compound & symmetry & case & functional & remark & b(⁹¹Zr) (axial hf coupling, A∥ = a + 2b) [MHz] \\
\hline
monoclinic ZrO$_{2}$ & - & O-site N paired with Zr-site Ti, charge +2, spin 1/2, on the O site with 3 Zr at a mean 2.09 Å, about C1 symmetry, nucleus: Zr with 7 O at 2.07 to 2.28 Å, 3.12 Å from the atom with the most spin & r2SCAN on HSE06 geometries & hardly checked against measurements for such a metal; the isotropic part lacks core polarization; in a test radical the isotropic part was over 25% off the all-electron value & -1.94 \\
ordered Hf$_{0.5}$Zr$_{0.5}$O$_{2}$ & #7 & Hf-site Al paired with Hf-site Ti, polar orthorhombic phase, Hf and Zr in alternate (001) planes, charge -2, spin 1/2, about C1 symmetry, nucleus: Zr with 7 O at 2.05 to 2.24 Å, 3.39 Å from the atom with the most spin & r2SCAN on HSE06 geometries & hardly checked against measurements for such a metal; the isotropic part lacks core polarization; in a test radical the isotropic part was over 25% off the all-electron value & 0.34 \\